First-principles data

Calculations on acetic acid adsorbed on bare Ru(0001) (coverage 0.99 per nm², intact) with r2SCAN+rVV10 yield a slab deformation energy of 0.05 eV, an adsorbate deformation energy of 0.13 eV, an interaction energy of the deformed adsorbate and surface of -1.29 eV and a non-local dispersion part of the adsorption energy of -0.30 eV.